(001) alpha-Sr2VO4 surface [I4/mmm, #139], 12.6 Å thick layer by r2SCAN meta-GGA -> surface energy 0.72 J/m2
(10-10) ZrTaAlC surface [P63mc, #186], 5.5 Å thick layer by r2SCAN meta-GGA -> surface energy 2.49 J/m2
(100) HfPt2Si2 surface [I4/mmm, #139], 7.9 Å thick layer by HSE06 hybrid DFT (remark: doubtful: it includes the strain energy of another functional's geometry) -> surface energy 1.51 J/m2
(110) Ti2TaNbC4 surface [P4mm, #99], 8.8 Å thick layer by DFT (PBEsol) -> surface energy 1.74 J/m2
(110) BaAgAsTe3 surface [P21/m, #11], 3.9 Å thick layer by TM (remark: doubtful: it includes the strain energy of another functional's geometry) -> surface energy 0.42 J/m2
(110) CaPtPdIn surface [F-43m, #216], 4.7 Å thick layer by rev-vdW-DF2 (remark: doubtful: it includes the strain energy of another functional's geometry) -> surface energy 0.76 J/m2
(010) Ta2W2C3Si surface [C2/m, #12], 4.6 Å thick layer by r2SCAN meta-GGA (remark: doubtful: it includes the strain energy of another functional's geometry) -> surface energy 2.49 J/m2
HgGa4Sb4Te [R3m], (11-20) surface, 4.4 Å film by DFT (PBEsol) -> surface energy 0.38 J/m2
(010) In3B2PAs4 surface [Imm2, #44], 7.6 Å thick layer by r2SCAN meta-GGA -> surface energy 0.52 J/m2
(010) Ga2AlPAs2 surface [Imm2, #44], 4.0 Å thick layer by vdW-DF2 (remark: doubtful: it includes the strain energy of another functional's geometry) -> surface energy 0.55 J/m2
(110) SrSn2Se3 surface [Pmc21, #26], 11.3 Å thick layer by r2SCAN+SOC (remark: doubtful: it includes the strain energy of another functional's geometry) -> surface energy 0.31 J/m2
(111) Nb surface [Fd-3m, #227], 15.4 Å thick layer by r2SCAN meta-GGA -> surface energy 2.50 J/m2; vs measured: Nb (Im-3m): mean surface energy = 2.1 J/m² (high temperature, printed temperature unit doubtful)
(110) Ti2Pd3 surface [Cmcm, #63], 17.8 Å thick layer by HSE06 hybrid DFT (remark: doubtful: it includes the strain energy of another functional's geometry) -> surface energy 1.84 J/m2
(110) AgZnTe2 surface [I-42d, #122], 4.4 Å thick layer by r2SCAN meta-GGA -> surface energy 0.31 J/m2
(110) Sc3RuAg2 surface [P4/mmm, #123], 6.9 Å thick layer by DFT (PBEsol) -> surface energy 1.49 J/m2
IrGaAl4 [I41/amd], (010) surface, 8.4 Å film by HSE06 hybrid DFT (remark: doubtful: it includes the strain energy of another functional's geometry) -> surface energy 1.42 J/m2